{"compound": "Co2 Ge1 Hf1(111) surface", "space_group": "Fm-3m", "method": "r2SCAN", "E_vac − EF [eV]": 4.8}
{"compound": "Cr2 Ir3 Mn2 Pt1(112) surface", "space_group": "P-4m2", "method": "r2SCAN", "E_vac − EF [eV]": 4.8}
{"compound": "Co1 Si1 Sr1(001) surface", "space_group": "P4/nmm", "system": "spin-restricted", "method": "PBEsol", "E_vac − EF [eV]": 2.6}
{"compound": "Al1 Co2 Fe1(103) surface", "space_group": "P4/mmm", "method": "r2SCAN", "E_vac − EF [eV]": 4.6}
{"compound": "Co2 La1(112) surface", "space_group": "I4_1/amd", "method": "r2SCAN", "E_vac − EF [eV]": 3.3}
{"compound": "Heusler Pd2TiIn(331) surface", "method": "r2SCAN", "E_vac − EF [eV]": 4.0}
{"compound": "Al1 Fe1 Ti1(011) surface", "space_group": "Cmcm", "method": "PBEsol", "E_vac − EF [eV]": 4.2}
{"compound": "Ta2Co3Ni", "space_group": "R-3m", "system": "(11-23) surface", "method": "r2SCAN", "E_vac − EF [eV]": 4.5}
{"compound": "Al1 Pt1 Sr1(0001) surface", "space_group": "P-6m2", "method": "r2SCAN", "E_vac − EF [eV]": 2.0}
{"compound": "MnCoAl2", "space_group": "P4/mmm", "system": "(102) surface", "method": "r2SCAN", "E_vac − EF [eV]": 4.7}
{"compound": "Ga1 Mn4 Zn1(11-20) surface", "space_group": "P3m1", "method": "r2SCAN", "E_vac − EF [eV]": 4.4}
{"compound": "Ir3 Mn1(10-10) surface", "space_group": "P6_3/mmc", "method": "r2SCAN", "E_vac − EF [eV]": 4.9}